Computed values

formula, space group, system, theory, remark, result
Hf3Zr3Al2C2, Cm, -, HSE12s, -, DOS within ~0.4 eV of EF 0.472 states/eV per atom
tetragonal NbPd2Al3, P4/mmm, -, HSE, -, DOS within ~0.4 eV of EF 0.269 states/eV per atom
rhombohedral Sc2BiSe, R-3m, "Ti-on-Sc substitution (Ti(Sc)), 1 in 14", vdW-DF2, -, DOS within ~0.4 eV of EF 0.567 states/eV per atom
triclinic HfTi5N4, P-1, -, GAM, -, DOS within ~0.4 eV of EF 0.546 states/eV per atom
Sc3HfAl8, R3m, "Mg substituting for Sc (next to 12 Al, 1 Hf and 3 Sc), 1 in 12", HSE, -, DOS within ~0.4 eV of EF 0.384 states/eV per atom
tetragonal LaRh2Cu4, I4/mmm, "neutral Rh-on-Cu antisite defect (Rh(Cu)), 28-atom cell", HSE12, "doubtful: the cells may be in different spin or electronic states, so their differences needn't come from the stated change", DOS within ~0.4 eV of EF 0.405 states/eV per atom
tetragonal La2RhNiB2N2, P-4m2, -, DFT-LDA, -, DOS within ~0.4 eV of EF 0.298 states/eV per atom
tetragonal CrPtPd6, P4/mmm, "neutral vacancy on the Pd sublattice (V(Pd)) (site 1 of 2), 32-atom cell", r2SCAN+rVV10, -, DOS within ~0.4 eV of EF 1.219 states/eV per atom; spin polarization near EF 37.70 %; maximum spin magnetic moment on a single atom 3.507 Bohr magnetons